Computed values

Compound; Symmetry; System; Method; Result
Ni2GeSi; #25; -; PBE+D2; "density of states within about 0.2 eV of the Fermi level 0.321 states/eV per atom; mean Fermi velocity 5.731 10⁵ m/s"
MnP-type WP; -; -; LDA (VWN); density of states within about 0.2 eV of the Fermi level 0.424 states/eV per atom
Na5NiSO2; #123; +2% (100) biaxial strain; PBEsol; "density of states within about 0.2 eV of the Fermi level 0.612 states/eV per atom; spin polarisation near the Fermi level -100 %; largest spin moment on one atom 0.786 μB; energy relative to the unstrained cell 4.283 meV/atom; mean in-plane stress, positive in tension 1.857 GPa"
Cd4SSeTe2; #6; -; rSCAN; density of states within about 0.2 eV of the Fermi level 0.164 states/eV per atom